compound & symmetry & method & remark & result \\
\hline
YGe2 & P6/mmm & DFT-PBE & - & magnetic moment 0.00 μB/atom \\
vanadium cobalt boride (VCoB) & Pnma & DFT-PBEsol & - & density 7.24 g/cm³; states at Fermi level 0.93 per eV per atom \\
Ca-Pd-Cd compound CaPdCd₂ & Cmcm & DFT (r2SCAN) & - & volume 22.2 Å³/atom \\
Th₆Si₅Te₃ & R3̄m & DFT (r2SCAN) & - & density 8.51 g/cm³; energy above competing phases 5 meV/atom; cohesive energy 5.73 eV/atom; states at Fermi level 0.42 per eV per atom \\
AcAgSb2 & P4/nmm & r2SCAN+rVV10 & - & formation energy -0.83 eV/atom \\
Cs₂LiPS₄ & C2 & DD-r2SCANH with spin-orbit coupling & - & calculated band gap 5.36 eV \\
LiAu2Ga4 & R-3m & a learned potential, at 300 K with vibrations, on a structure that the potential relaxed and DFT didn't & - & volume at 300 K with vibrations by a learned potential 17.04 Å³ per atom \\
barium samarium copper oxide (BaSmCu₂O₅) & P4/mmm & DFT (r2SCAN) & 4f moments left out & magnetic moment 0.00 μB/atom \\
CrB-type niobium monoboride & - & DFT-PBEsol & - & resistivity at 300 K of a square wire 8 nm wide 23.0 μΩ cm \\
K2NaB3O6 & C2/c & DFT (r2SCAN) & - & electronic permittivity 2.34; lowest optical vibration 82 cm⁻¹; highest vibration at Γ, with the longitudinal shift 1557 cm⁻¹; polar coupling factor 1/ε∞ − 1/ε0 0.250 \\
tungsten telluride & P6̄m2 & an independent-particle absorption spectrum (r2SCAN+D4, shifted to HSE06's gap) & - & photon energy at which absorption reaches 1 per μm 1.43 eV; electronic permittivity by independent particles 12.32; long-wave birefringence by independent particles 0.896; long-wave refractive index by independent particles 3.51; calculated height of the onset of absorption above the band gap 0.00 eV \\
thallium iron selenide (TlFeSe₂) & Fdd2 & r2SCAN+rVV10 & - & density-of-states mass of the electrons 2.80 mₑ; electron mass in the lightest direction 2.01 mₑ; electron mass in the heaviest direction 2.91 mₑ; electrons' distance to the next band at their edge 0.33 eV; density-of-states mass of the holes 1.41 mₑ; hole mass in the lightest direction 0.49 mₑ \\
Th₂Si(P₂O₇)₃ & P1̄ & DFT (r2SCAN) & - & density 3.93 g/cm³; energy above competing phases 43 meV/atom; cohesive energy 6.00 eV/atom \\
Bi₂S₂AtI & Pmm2 & r2SCAN+rVV10 & - & electron effective mass 0.25 m_e \\
KI₂O₅F & Pc & DFT (r2SCAN) & - & volume 18.8 Å³/atom \\
CsBi2ClF6 & R-3m & r2SCAN+rVV10 & - & density 5.92 g/cm³; cohesive energy 3.77 eV/atom \\